| Compound | Method | Hirshfeld partial charge on the Fe atom of the first reactant [e] | Reactive hydrogen–hydrogen bond length in the second reactant [Å] | Bond order (Mayer) of the second reactant's H-H bond involved in the reaction |
|---|---|---|---|---|
| gas-phase H2 activation by Fe(CO)4 through oxidative addition to yield FeH2(CO)4 | ωB97X-D3(BJ) | -0.01 | 0.76 | 1.00 |